First-principles data

- cadmium orthoborate [Pnnm], carriers: electrons: full matrix elements in PBEsol, on HSE06's bands mobility of electrons from a full-matrix-element calculation 75 cm² V⁻¹ s⁻¹